Computed values

Q: What does DFT-HSE06 give for interstitial gold in low quartz (silica) (charge 0, spin 1/2, about C1 symmetry, nucleus: O with 2 Si at 1.63 to 1.64 Å and 1 Au at 2.33 Å, 2.33 Å from the atom with the most spin) (remark: this charge is never the stable one)?
A: The smallest-magnitude principal value of the ¹⁷O hyperfine tensor is -33.3 MHz, the ¹⁷O principal hyperfine coupling constant (middle by magnitude) is -33.4 MHz, the largest-magnitude principal value of the ¹⁷O hyperfine tensor is -50.8 MHz and the A_iso^core(¹⁷O) is 4.08 MHz.